DFT results

Compound	Case	Functional	Nb-C bond length (bond that breaks during the reaction) [angstrom]	Mayer bond order (MBO) of the Nb–C bond cleaved during the reaction	H-O bond length (bond that breaks during the reaction) [angstrom]	Mayer bond order (MBO) of the H–O bond cleaved during the reaction	Niobium–oxygen distance for the bond that the reaction forms [angstrom]	MBO(Nb–O) for the bond formed during the reaction
product complex of the gas-phase protolysis NbCp(CO)4 + CH3OH → Nb(CH3O)(CO)4 + CpH	spin multiplicity 1	ωB97X-D3(BJ)	2.30	2.15	4.31	0.00	2.04	0.80